First-principles data

monoclinic IrAl16Ga7In8O48 (space group P2) was studied in HSE06, where its enthalpy of formation equals -2.32 eV per atom.
Within r²SCAN, hexagonal Sc3GdS6 (space group P6_3/m) is found to have an enthalpy of formation of -2.21 eV per atom.
orthorhombic CdHg2Se2S (space group Cmc2_1) was studied in r²SCAN+rVV10, where its mass per unit volume equals 7.05 g/cc, its energy relative to the most stable decomposition products equals 39 meV atom⁻¹ and its cohesion energy equals 2.27 eV per atom.
Within r²SCAN+rVV10, monoclinic Sc2BiSbO8 (space group P2/c) is found to have a volume per atom of 12.0 Å³/atom.
The (130) surface of NaNbS6 (space group Cc) was studied in r²SCAN+rVV10, where its specific surface energy equals 0.30 J m-2.
Within r²SCAN, tetragonal Co2Si (dicobalt silicide) (space group I4/mcm) is found to have an enthalpy of formation of -0.15 eV per atom. When Co2Si (Pnma) is measured, the formation enthalpy is -115.4 kJ/mol.
Within r²SCAN, tetragonal Al4Ho8Ge8H (space group P4) (spin-unpolarized) is found to have a mass per unit volume of 8.10 g/cc and a total density of states (TDOS) at E_F of 0.421 per eV per atom.
Within r²SCAN, the (001) surface plane of tetragonal ThLaCN (space group P4/nmm) is found to have a vacuum work function of 1.66 eV.
Within G0W0 with spin-orbit coupling, monoclinic Be3ZnCd4S8 (space group Pc) is found to have a calculated VBM–CBM gap of 3.75 eV.
The (001) surface plane of orthorhombic AuPt7Zr2 (space group Amm2) was studied in GGA-PBEsol, where its specific surface energy equals 1.36 J m-2.
orthorhombic Fe3Ti2Si (space group Immm) was studied in r²SCAN+rVV10, where its mass per unit volume equals 6.92 g/cc, its energy relative to the most stable decomposition products equals 77 meV atom⁻¹ and its cohesion energy equals 5.32 eV per atom.
Within r²SCAN, the (001) surface of Hf3N4 (space group Pnma) is found to have an ionization potential (IP) of 5.43 eV.
Within r²SCAN+rVV10, the (0001) surface plane of rhombohedral AlGeS3 (space group R-3) is found to have an ionization potential (IP) of 6.26 eV.
Within HSE06+D3, monoclinic As2OS2 (space group P2_1/c) is found to have a magnetic moment of 0.00 μB per atom.
rhombohedral Ta14AuC7S14 (space group R-3) was studied in r²SCAN, where its bulk modulus equals 68 GPa.
β-Ga2Se3 (space group Cc) was studied in a search for surface states (r²SCAN), where its calculated surface E_g with a semi-local functional equals 1.61 eV.